Simulation summary

## AuCu3La2Ge4 [P-4m2, tetragonal]
DFT-r2SCAN results
resistivity times mean free path along worst axis: 26.8 ×10⁻¹⁶ Ω m²

## SnGaPt2 [Pnma, orthorhombic]
DFT-r2SCAN results
resistivity times mean free path along worst axis: 15.9 ×10⁻¹⁶ Ω m²